DFT results

| compound | case | functional | remark | fixed-charge (q = 0) binding energy relative to free H and F atoms, positive if bound [eV] | fixed-charge (q = -1) binding energy relative to free H and F atoms, positive if bound [eV] | fixed-charge (q = -2) binding energy relative to free H and F atoms, positive if bound [eV] |
|---|---|---|---|---|---|---|
| N vacancy with added H and F near the interface of Al2O3 on GaN(0001) | interface 1 (Al$_2$O$_3$ on Ga-polar GaN(0001)), 1.5 Å into the GaN | HSE | one site in one model; not checked against measurements | 6.09 | 6.71 | 7.09 |